Calculated properties

ScLu2AlO6 (space group C2/m) / PBEsol / computed smallest direct gap: 3.850 eV
CsBrF<sub>2</sub> (space group Pnnm), (010) biaxial strain, ε = +1% / evGW0@r2SCAN / computed band gap: 8.17 eV
Al<sub>3</sub>MgBa (space group I-4m2), uniaxially strained by -1% along [100] / MS-PBEl / density of states within about 0.2 eV of the Fermi level: 0.326 states/eV per atom / energy relative to the unstrained cell: 0.555 meV/atom / uniaxial stress, positive in tension: -0.728 GPa
Cd<sub>5</sub>Be<sub>3</sub>S<sub>8</sub> (space group R3m) / PBEsol (remark: without LO-TO splitting) / highest zone-center phonon frequency: 629 cm⁻¹
BiPtBaO<sub>6</sub> (space group P312) / WC / density of states within about 0.2 eV of the Fermi level: 0.862 states/eV per atom
La2Sc2Si2N (space group I4/mmm) / HSE06 / lowest optical phonon at the zone centre (negative if imaginary): 97.76 cm⁻¹
PNO (space group Cc), (001) biaxial strain, ε = +1.5% / HSE06 / computed smallest direct gap: 7.186 eV
WVHf<sub>2</sub> (space group Fm-3m) / r2SCAN (remark: doubtful) / volume: 18.5 Å³ per atom
ilmenite NiTiO3 (space group R-3), -1% uniaxial strain along [0001] / r2SCAN (remark: not the ground state) / largest spin moment on one atom: 1.654 μB / energy relative to the unstrained cell: 0.719 meV/atom / uniaxial stress, positive in tension: -2.291 GPa [observed: unstrained NiTiO3 (ilmenite, R-3): ordered moment 2.25 μB (for Ni)]
SnSi4Ge2C (space group Cm), -4.5% biaxial strain in the (001) plane / r2SCAN / mean in-plane stress, positive in tension: -7.624 GPa
BiBaNa (space group F-43m) / PBEsol+D3(BJ) (remark: doubtful) / lowest optical phonon at the zone centre (negative if imaginary): 104.3 cm⁻¹
NiPtO3 (space group R-3) / PBEsol (remark: doubtful) / mean electron effective mass: 2.73 electron masses
Ni<sub>2</sub>BaP<sub>2</sub> (space group I4/mmm), at 1.5 GPa / r2SCAN (remark: without LO-TO splitting) / highest zone-center phonon frequency: 341 cm⁻¹
Al<sub>3</sub>InSb<sub>2</sub>As<sub>2</sub> (space group Cm) / HSE06 / computed band gap: 0.65 eV
GaFe<sub>3</sub>Si<sub>2</sub> (space group P6/mmm), (0001) biaxial strain, ε = +0.8% / LDA / net magnetic moment: 0.00 μB per atom
AlAsO4 (space group I-4) / HSE06 / computed band gap: 6.52 eV
WTiP<sub>2</sub> (space group P-3m1) / HSE06 / elastic Debye temperature: 554.8 K
HgZn5S3Se3 (space group P3m1) / Stillinger-Weber (force field) (remark: without LO-TO splitting) / highest zone-center phonon frequency: 439 cm⁻¹
ZnCu<sub>2</sub>I<sub>3</sub>Cl (space group Cm) / PBEsol / mean electron effective mass: 0.23 electron masses
ordered Ga<sub>0.8</sub>Al<sub>0.2</sub>Sb (space group Imm2), strained +4.5% in shear between [001] and [010] / HSE06 / computed band gap: 0.68 eV [observed: Ga0.8Al0.2Sb (alloy, F-43m): band gap 0.94 eV (300 K, cast ingot, p-type 8.6e17 to 2.8e18 cm-3, optical)]
Al<sub>2</sub>Ru<sub>5</sub>Ta<sub>2</sub>Ti (space group P4/mmm) / r2SCAN+SOC / formation energy: -0.71 eV per atom
Cd3Ag (space group Cmmm) / r2SCAN (remark: doubtful: two programs disagree under PBEsol) / lattice constant a: 5.961 Å / lattice constant c: 3.127 Å / mean distance to the nearest neighbour: 2.980 Å
TiSiS<sub>4</sub> (space group I4<sub>1</sub>/amd) / PET-OMat-S (machine-learned potential) / formation energy: -0.76 eV per atom
ordered Mo<sub>0.5</sub>W<sub>0.5</sub>O<sub>3</sub> (space group P4/n) / MACE-MPA-0 (machine-learned potential) / volume: 14.4 Å³ per atom
Cd<sub>3</sub>SSe<sub>2</sub> (space group Imm2) / HSE06 / computed smallest direct gap: 1.674 eV
SrMgO2 (space group P4/nmm) / rigid-ion Morse (force field) (remark: doubtful: the cell is unstable against strain in DFT) / elastic constant C11: -113.8 GPa / elastic constant C12: 371.1 GPa / elastic constant C13: 34.70 GPa / elastic constant C33: 166.8 GPa / elastic constant C44: 27.29 GPa
Ag<sub>3</sub>Y<sub>2</sub> (space group I4/mmm), at the lattice parameters of Sc<sub>2</sub>Ag<sub>3</sub> / LDA / density of states within about 0.2 eV of the Fermi level: 0.618 states/eV per atom
GaAlIn2P2Sb2 (space group #8) / DD-r2SCANH / computed band gap: 1.09 eV
TiSi<sub>2</sub>Se<sub>6</sub> (space group P-31m) / MS1 / volume: 20.7 Å³ per atom
YGeNO2 (space group Imma) / MACE-MPA-0 (machine-learned potential) / lowest optical phonon at the zone centre (negative if imaginary): -62.58 cm⁻¹
AlCuSe<sub>2</sub> (space group P4<sub>2</sub>/m) / rVV10 / formation energy: -0.49 eV per atom
BiHgSb (space group P3m1) / WC / density of states within about 0.4 eV of the Fermi level: 0.332 states/eV per atom